DFT results

WSe2, recoiling W atom, 2H polytype, bonded to 6 Se, 150-atom cell at 0 K, at r2SCAN+rVV10's lattice, kicked along [0.69 0.31 -1 -0.51], 31° from pointing at a bonded neighbour, on a line that passes 1.3 Å from the Se atom 2.2 Å ahead, one trajectory after a recoil of 27.1 eV by r2SCAN molecular dynamics → kinetic energy of the struck atom (at 96.69 fs) 3.62 eV, kinetic energy of the struck atom (at 139.27 fs) 2.54 eV, kinetic energy of the struck atom (at 209.97 fs) 0.77 eV, kinetic energy of the struck atom (at 315.87 fs) 0.86 eV, kinetic energy of the struck atom (at 476.4 fs) 0.16 eV, kinetic energy of the struck atom (at 707.81 fs) 0.44 eV
BN in F$\bar{4}$3m, No. 216, N primary knock-on atom (PKA), single 29.7 eV recoil event in a 184-atom cell at 0 K, 4-fold B coordination, launched ~3° from [100] and 52° from the vector to a bonded neighbour, initial line of flight passing 0.2 Å from the N atom 3.6 Å ahead by r2SCAN molecular dynamics → kinetic energy of the struck atom (at 26.95 fs) 1.31 eV, kinetic energy of the struck atom (at 39.63 fs) 0.20 eV, kinetic energy of the struck atom (at 58.65 fs) 0.06 eV, kinetic energy of the struck atom (at 87.87 fs) 0.03 eV, kinetic energy of the struck atom (at 131.21 fs) 0.35 eV